Computed values

r2SCAN predicts that the (001) surface of Ba4AgGe (space group C2/c) (12.3 Å film) has a work function of 2.24 eV.
PBEsol gives a neutral Sn vacancy in SnGe2STe2 (space group P3m1) (24-atom cell, from the pure elements) a formation energy of 0.85 eV.